{"formula": "monoclinic HfO2", "sg": "P21/c", "case": "Lu on Hf's site, net spin 1 μB at charge 0 and 0 μB at charge -1", "xc": "DD-r2SCAN", "remark": "the same atoms are lower as another defect; such values missed their lab check", "vertical emission energy for radiative electron capture at charge state 0 [eV]": 4.26}
{"formula": "amorphous multicomponent oxide with In, Ga and Zn cations in a mole ratio of 4:2:3", "case": "Zn atom (bonded to 3 O; 3.50 Å from the defect) at an O vacancy holding one H (charge +1; as H on metal; the missing O was bonded to 2 In and 2 Zn; nearest metals Zn at 1.8 Å, Zn at 1.9 Å, In at 2.0 Å, In at 2.6 Å and In at 3.7 Å)", "xc": "r2SCAN", "remark": "such values missed their lab check; a learned potential made the glass", "⁶⁷Zn C_Q [MHz]": 47.9, "quadrupole asymmetry parameter η": 0.34}
{"formula": "clean tungsten (110) surface", "case": "tetrakis(dimethylamido)hafnium adsorbed on a full inhibitor layer of bis(dimethylamino)dimethylsilane (bound by SiMe2(NMe2)2 → SiC4H12N* + C2H6N*; 1.3 per nm²), A = 1.48 nm², P = 10 Pa", "xc": "transition-state theory on optB88-vdW//r2SCAN+rVV10", "remark": "not checked against measurements; with estimated vibrations", "log10 of the fractional coverage of physisorbed or chemisorbed intact molecules in equilibrium with the gas at 250 °C, not counting reactions": -7.2}
{"formula": "clean molybdenum (110) surface", "case": "reaction MoCl5 → MoCl4* + Cl* at a full inhibitor layer of pivalic acid (bound by tBuCOOH → C5H9O* + O* + ½ H2; 2.6 per nm²), A = 1.54 nm², P = 10 Pa", "xc": "transition-state theory on r2SCAN+rVV10", "remark": "not checked against measurements; from a constrained structure, not a true saddle; the adsorbed precursor is ionized, so this holds only at about one per cell; the inhibitors move aside, over an unknown barrier; the top may be a constrained point on the way into the layer; with estimated vibrations", "activation energy of the reaction from the adsorbed state, from the local Arrhenius slope at 400 °C [eV]": 0.12, "base-10 logarithm of the Arrhenius A factor for reaction from the adsorbed precursor state in s⁻¹ at 400 °C": 12.2, "common logarithm of the forward reaction rate coefficient (per second, from the adsorbed state) at 400 °C": 11.2, "log₁₀ of the forward reaction rate per surface site (s⁻¹) at 400 °C, back reaction ignored": 4.1}
{"formula": "amorphous Si3N4 with 4.3 NH2 and 4.3 NH per nm²", "case": "etch step (*N)3Si(NH2) + HF(g) + H2O(g) → (*N)3SiF + H2O(g) + NH3(g) (HF replacing NH2, with H2O as the proton's relay), at the Si that starts bonded to N at 1.72, N at 1.75, N at 1.77 and N at 1.77 Å, whose 1.72 Å bond breaks, 1.16 nm² cell", "xc": "HSE06-D3(BJ)//r2SCAN+rVV10", "remark": "one patch of a glass that a learned potential made; one site of one small amorphous model; the saddle covers only a later part of the step; the surface is metastable, as it has a lower form", "calculated E_gap (thin slab, incl. surface states, TS) [eV]": 4.37}
{"formula": "Al₂SiO₅/GaN(0001) interface", "case": "O atom (bonded to 4 Al at 1.89 to 2.01 Å; 4.7 Å into the amorphous Al2SiO5 from the interface at the N face (000-1) of GaN) in a stack", "xc": "PBEsol ΔSCF on HSE06 geometries", "remark": "atoms' shifts narrowly missed their lab check; one small model of the interface", "oxygen 1s binding energy minus its average over the interior of the amorphous Al₂SiO₅ layer [eV]": 1.34, "ΔEB(O 1s, initial state) relative to the amorphous Al₂SiO₅ interior mean [eV]": 1.63, "screening contribution to the O 1s binding energy shift relative to the average in the amorphous Al₂SiO₅ interior [eV]": -0.29}
{"formula": "amorphous multicomponent oxide with In, Ga and Zn cations in a mole ratio of 3:1:2", "case": "In atom (bonded to 5 O; 3.78 Å from the defect) at an O vacancy (charge 0; the missing O was bonded to 1 In and 3 Zn; nearest metals In at 1.7 Å, Zn at 2.0 Å, Zn at 2.3 Å, Zn at 2.5 Å and Zn at 3.4 Å)", "xc": "LAK on r2SCAN geometries", "remark": "such values missed their lab check, which had only other elements; a learned potential made the glass; it may ionize in a larger cell", "¹¹⁵In quadrupolar coupling constant C_Q [MHz]": 163}
{"formula": "clean TiN(100)", "case": "reaction WCl5 → WCl4* + Cl*, surface cell area 1.16 nm²", "xc": "r2SCAN+rVV10", "remark": "not checked against measurements", "energy of the adsorbed products relative to the separated reactants [eV]": -5.90}
{"formula": "the bcc W(110) / δ-Ni2Si(010) junction", "case": "listed from the bottom up, matched at 9:2 surface cells, strained by up to 2.1%, each crystal's close-packed rows turned from the last one's by 6°", "xc": "PBEsol + Landauer transport", "remark": "the same calculation in r2SCAN missed its lab check on sharp joins of pure metals; an idealized interface", "resistance–area product (RA) [fΩ m²]": 2.32, "mean electron reflection probability for incidence from the lower W [%]": 68.1, "average reflection probability of electrons arriving from the overlying Ni₂Si [%]": 61.0, "Landauer–Büttiker conductance per unit area [×10¹⁵ S/m²]": 0.2780}
{"formula": "amorphous SiO₂ surface bearing 4.1 OH groups per nm²", "case": "reaction O-H* + Hf(MeCp)2Me(OMe) → O-Hf(MeCp)2Me* + MeOH (Hf(MeCp)2Me(OMe) = methoxo(methyl)bis(methylcyclopentadienyl)hafnium) at a full inhibitor layer of trimethoxy(propyl)silane (bound by Si(nPr)(OMe)3 + H* → SiC5H13O2* + CH4O; 2.8 per nm²), less one molecule per cell,, A = 1.45 nm², P = 10 Pa", "xc": "transition-state theory on r2SCAN+rVV10", "remark": "not checked against measurements; one patch of a glass that a learned potential made; the slab has a lower form; with estimated vibrations", "activation energy of the reaction from the adsorbed state, from the local Arrhenius slope at 250 °C [eV]": 0.78, "base-10 logarithm of the Arrhenius A factor for reaction from the adsorbed precursor state in s⁻¹ at 250 °C": 10.1, "common logarithm of the forward reaction rate coefficient (per second, from the adsorbed state) at 250 °C": 2.6, "log10 of the reactive uptake coefficient at 250 °C": -8.8}
{"formula": "bare AlN(10-10)", "case": "surface Al atom (bonded to 3 N, and to O of the adsorbate; 0.1 Å below the adsorbate-free surface's top heavy atom) beside intact adsorbed H2O2, coverage 1.08 per nm²", "xc": "r2SCAN on r2SCAN+rVV10 geometries", "remark": "at best metastable, as a reacted form is lower", "ground-state q_Bader(Al) [e]": 2.41, "atoms-in-molecules (AIM) charge on Al with the core vacancy present and its charge counted [e]": 2.72}
{"formula": "gas-phase dissociative ionization e⁻ + BH2(OSiMe3) → BH2 + OSiMe3⁺ (rearranged) + 2 e⁻", "xc": "PBE0-D3(BJ)//ωB97X-D3(BJ)", "remark": "not checked against measurements", "thermochemical onset at 0 K [eV]": 12.40}